Crystal	Symmetry	System	Theory	Remark	Formation enthalpy [eV]
SrCa2WN4	Pmn21	neutral W vacancy, 32-atom cell, from the pure elements	HSE06	doubtful: it includes the strain energy of another functional's geometry	8.37
Ta5Ru6Pt	C2/m	neutral Ta vacancy (site 2 of 3), 24-atom cell, from the pure elements	LAK	doubtful: it includes the strain energy of another functional's geometry	2.67
Ca3HfPd4	P4/mmm, #123	neutral vacant Pd site (Va_Pd) (8-fold site), 32-atom host supercell, chemical potentials taken from the elemental phases	HSE06	doubtful: it includes the strain energy of another functional's geometry	1.36
SnGe2STe2	Pm, #6	neutral H interstitial (H_i), 24-atom host supercell, chemical potentials taken from the elemental phases	mBEEF	doubtful: it includes the strain energy of another functional's geometry	1.37
Li5AlS4	P2_1/m, #11	neutral interstitial Al (Al_i), 40-atom host supercell, chemical potentials taken from the elemental phases	PBEsol+D3	doubtful: it includes the strain energy of another functional's geometry	3.96
CaGaSn	P6_3/mmc, #194	neutral vacant Ca site (Va_Ca) (next to 6 Sn), 36-atom host supercell, chemical potentials taken from the elemental phases	OFR2	doubtful: it includes the strain energy of another functional's geometry	2.28
PbCdS2	P1, #1	neutral S on the Pb site (S_Pb) (site 3 of 3), 24-atom host supercell, chemical potentials taken from the elemental phases	LDA	doubtful: it includes the strain energy of another functional's geometry	1.68
CsAgF3	Cmmm	neutral Cs vacancy, 30-atom cell, from the pure elements	r²SCAN	-	5.48
Pt5ZnAl2	Cmmm, #65	neutral Al on the Zn site (Al_Zn), 32-atom host supercell, chemical potentials taken from the elemental phases	r²SCAN	-	-1.12
Cd4Sn5GeO16	P-1, #2	neutral vacant O site (Va_O) (site 2 of 8), 52-atom host supercell, chemical potentials taken from the elemental phases	r²SCAN	doubtful: the cell isn't fully relaxed	3.67
CaAgAl6	P4/mmm, #123	neutral Al on the Ca site (Al_Ca), 32-atom host supercell, chemical potentials taken from the elemental phases	PET-OMAD-S (machine-learned potential)	-	2.37
ScIn2AlN4	R-3m	neutral Al-on-In antisite, 32-atom cell, from the pure elements	HSE06	doubtful: it includes the strain energy of another functional's geometry	-2.37
Sn5Ge6Si5	P1, #1	neutral vacant Sn site (Va_Sn) (site 1 of 5), 32-atom host supercell, chemical potentials taken from the elemental phases	HSE06	doubtful: it includes the strain energy of another functional's geometry	2.92
La5Ge2Te	Fmmm, #69	neutral Ge on the Te site (Ge_Te), 32-atom host supercell, chemical potentials taken from the elemental phases	TM	doubtful: it includes the strain energy of another functional's geometry	1.49
Ba4MnTaO8	Cmmm, #65	neutral H interstitial (H_i), 28-atom host supercell, chemical potentials taken from the elemental phases	PBEsol	-	0.55
Y8S7	I4/mmm, #139	neutral vacant Y site (Va_Y) (site 1 of 3), S-rich limit, 30-atom supercell	r²SCAN	doubtful	-2.88
In5Se8	I-4m2, #119	neutral vacant Se site (Va_Se) (3-fold site), Se-rich limit, 26-atom supercell	LDA	doubtful: it includes the strain energy of another functional's geometry	-0.37
Na2SnF6	P-31m, #162	neutral vacant F site (Va_F), 27-atom host supercell, chemical potentials taken from the elemental phases	PBEsol	-	4.72
GdAl2Si2	P-3m1, #164	neutral vacant Si site (Va_Si), 30-atom host supercell, chemical potentials taken from the elemental phases	HSE06	doubtful: it includes the strain energy of another functional's geometry	1.87
Au8CuGe2	C2/m, #12	neutral interstitial Cu (Cu_i), 33-atom host supercell, chemical potentials taken from the elemental phases	PBEsol	doubtful: the cells may differ in a second way, such as a distortion that only some of them made, so their differences needn't come from the stated change	0.37
Mg4In2N	I4_1/amd, #141	neutral vacant N site (Va_N), 28-atom host supercell, chemical potentials taken from the elemental phases	WC	doubtful: it includes the strain energy of another functional's geometry	2.63
Pd6Ga8Al	R-3, #148	neutral interstitial Ga (Ga_i), 30-atom host supercell, chemical potentials taken from the elemental phases	HSE06	doubtful: it includes the strain energy of another functional's geometry	1.16
Al8PAs5Sb2	Pm, #6	neutral Sb on the As site (Sb_As) (site 4 of 5), 48-atom host supercell, chemical potentials taken from the elemental phases	MS-B86bl	doubtful: it includes the strain energy of another functional's geometry	0.95
ScHf2ZrN4	P2/m	neutral Hf vacancy (site 1 of 2), 32-atom cell, from the pure elements	PET-MAD-S 1.6 (machine-learned potential)	-	2.94